DFT results

Within DFT (r2SCAN), Ti$_{4}$RhPt$_{3}$ in Pm is found to have an Im ε$_{inter}$ at ħω = 0.5 eV of 35, an Im ε$_{inter}$ at ħω = 0.75 eV of 27, an Im ε$_{inter}$ at ħω = 1 eV of 27, an Im ε$_{inter}$ at ħω = 1.25 eV of 28, an Im ε$_{inter}$ at ħω = 1.5 eV of 33 and an Im ε$_{inter}$ at ħω = 2 eV of 23.
Within DFT (r2SCAN), Sc2MgRh4Al in P4/mmm is found to have an Im ε$_{inter}$ at ħω = 0.5 eV of 56, an Im ε$_{inter}$ at ħω = 0.75 eV of 49, an Im ε$_{inter}$ at ħω = 1 eV of 37, an Im ε$_{inter}$ at ħω = 1.25 eV of 33, an Im ε$_{inter}$ at ħω = 1.5 eV of 25 and an Im ε$_{inter}$ at ħω = 2 eV of 13.
Within DFT (r2SCAN), YbPdTl in P$\bar{6}$2m is found to have an Im ε$_{inter}$ at ħω = 0.5 eV of 90, an Im ε$_{inter}$ at ħω = 0.75 eV of 67, an Im ε$_{inter}$ at ħω = 1 eV of 47, an Im ε$_{inter}$ at ħω = 1.25 eV of 26, an Im ε$_{inter}$ at ħω = 1.5 eV of 26 and an Im ε$_{inter}$ at ħω = 2 eV of 14.
Ti2AuN in Cmcm was studied in DFT (r2SCAN), where its Im ε$_{inter}$ at ħω = 0.5 eV equals 66, its Im ε$_{inter}$ at ħω = 0.75 eV equals 42, its Im ε$_{inter}$ at ħω = 1 eV equals 40, its Im ε$_{inter}$ at ħω = 1.25 eV equals 32, its Im ε$_{inter}$ at ħω = 1.5 eV equals 28 and its Im ε$_{inter}$ at ħω = 2 eV equals 20.
Ta$_{2}$Ir$_{2}$In in P4/mbm was studied in DFT (r2SCAN), where its Im ε$_{inter}$ at ħω = 3 eV equals 19 and its Im ε$_{inter}$ at ħω = 5 eV equals 14.
Ni$_{8}$Ge$_{2}$As in Immm was studied in DFT (r2SCAN), where its Im ε$_{inter}$ at ħω = 0.5 eV equals 83, its Im ε$_{inter}$ at ħω = 0.75 eV equals 60, its Im ε$_{inter}$ at ħω = 1 eV equals 44, its Im ε$_{inter}$ at ħω = 1.25 eV equals 40, its Im ε$_{inter}$ at ħω = 1.5 eV equals 28 and its Im ε$_{inter}$ at ħω = 2 eV equals 15.
Au$_{7}$InGe$_{2}$ in I4/mmm was studied in DFT (r2SCAN), where its Im ε$_{inter}$ at ħω = 0.5 eV equals 92, its Im ε$_{inter}$ at ħω = 0.75 eV equals 46, its Im ε$_{inter}$ at ħω = 1 eV equals 32, its Im ε$_{inter}$ at ħω = 1.25 eV equals 21, its Im ε$_{inter}$ at ħω = 1.5 eV equals 16 and its Im ε$_{inter}$ at ħω = 2 eV equals 11.
Within DFT (r2SCAN), SrYPt10 in Pmmm is found to have an Im ε$_{inter}$ at ħω = 0.5 eV of 92, an Im ε$_{inter}$ at ħω = 0.75 eV of 51, an Im ε$_{inter}$ at ħω = 1 eV of 54, an Im ε$_{inter}$ at ħω = 1.25 eV of 37, an Im ε$_{inter}$ at ħω = 1.5 eV of 29 and an Im ε$_{inter}$ at ħω = 2 eV of 21.
Within DFT (r2SCAN), Ti$_{2}$NbPtN in P4/mmm is found to have an Im ε$_{inter}$ at ħω = 3 eV of 11 and an Im ε$_{inter}$ at ħω = 5 eV of 8.1.
Nb$_{2}$WFe in P4/mmm was studied in DFT (r2SCAN), where its Im ε$_{inter}$ at ħω = 0.5 eV equals 61, its Im ε$_{inter}$ at ħω = 0.75 eV equals 41, its Im ε$_{inter}$ at ħω = 1 eV equals 38, its Im ε$_{inter}$ at ħω = 1.25 eV equals 35, its Im ε$_{inter}$ at ħω = 1.5 eV equals 27 and its Im ε$_{inter}$ at ħω = 2 eV equals 29.
Within DFT (r2SCAN), Y$_{6}$C$_{4}$Te in Cmcm is found to have an Im ε$_{inter}$ at ħω = 3 eV of 7.7 and an Im ε$_{inter}$ at ħω = 5 eV of 6.6.
Within r2SCAN+U, Cu$_{3}$Ru$_{4}$O$_{12}$ in Im$\bar{3}$ is found to have an Im ε$_{inter}$ at ħω = 0.5 eV of 5.6, an Im ε$_{inter}$ at ħω = 0.75 eV of 4.4, an Im ε$_{inter}$ at ħω = 1 eV of 1.7, an Im ε$_{inter}$ at ħω = 1.25 eV of 1.6, an Im ε$_{inter}$ at ħω = 1.5 eV of 5.5 and an Im ε$_{inter}$ at ħω = 2 eV of 7.1.